LAK on r2SCAN geometries predicts that an O atom (bonded to 2 In and 1 Zn at 1.92 to 2.09 Å) in low-density amorphous structure of InGaZnO$_4$ at 5.24 grams per cubic centimetre (defect-free, melt-quenched sample 2) (remark: such values missed their lab check; a learned potential made the glass) has a ¹⁷O quadrupole coupling constant (C_Q) of 4.90 MHz.
r2SCAN+rVV10 gives AlEt3 adsorbed on α-cristobalite SiO2(101) with 4.9 Si-CH3 per nm² (coverage 0.61 per nm², intact) a sum of the net atomic Bader charges over the adsorbate of 0.00 e and an adsorbate-induced shift of the vacuum level of 0.17 eV.